Computed values

Q: What does HISS give for interstitial H near the interface of amorphous SiO2 on amorphous InGaZnO4 (model 2) (3.5 Å into the amorphous InGaZnO4 from interface 2, bonded to 1 O at charge +1, bonded to 1 Ga + 1 In at charge -1) (remark: one site in one model; one charge is only metastable; the glass itself may hold the carrier; not converged with the cell's size; its depth differs with its charge; the same calculation in HSE06 missed its lab check)?
A: The transition level above valence band of amorphous InGaZnO4 (+1/-1) is 4.29 eV.

Q: What does TASK give for interstitial O near the interface of amorphous Al2O3 on amorphous InGaZnO4 (1.5 Å into the amorphous InGaZnO4 from interface 1, bonded to 1 O at charge +2, bonded to 1 Al + 1 Ga at charge -2) (remark: one site in one model; a metastable level in HSE06; the glass itself may hold the carrier; includes a wider rearrangement of the stack; not converged with the cell's size; the same calculation in HSE06 missed its lab check)?
A: The transition level above valence band of amorphous InGaZnO4 (+1/0) is 0.77 eV.